Computed values

| Formula | Space group | Method | Cell volume per atom [Å^3/atom] |
|---|---|---|---|
| tetragonal AlPdSc2 | P4/mmm, no. 123 | DFT (r2SCAN) | 18.6 |
| cubic Sn12Zn4Ba | Im-3, no. 204 | DFT (r2SCAN) | 26.5 |
| tetragonal ZnPd15Fe4 | P4/mmm, no. 123 | DFT (r2SCAN) | 14.4 |
| monoclinic CrMn4Te8 | C2/m, no. 12 | r²SCAN+rVV10 | 25.6 |
| tetragonal Sn4SbAs5 | I4/mmm, no. 139 | DFT (r2SCAN) | 23.9 |
| monoclinic Zn2Ag2Sc | Cm, no. 8 | DFT (r2SCAN) | 16.7 |
| rhombohedral Ni8ScCa3 | R3m, no. 160 | DFT (r2SCAN) | 14.6 |
| tetragonal YTlOSe | P4/nmm, no. 129 | r²SCAN+rVV10 | 21.9 |